Simulation summary

MnAg2Sn [Fm-3m] was studied in PBEsol, where its enthalpy of formation equals 0.2 eV atom⁻¹.
Within PET-OMAD-S (machine-learned potential), CuGaSeTe [Cc] (+1% biaxial strain in the (100) plane) is found to have a cell volume per atom of 24 Å^3/atom.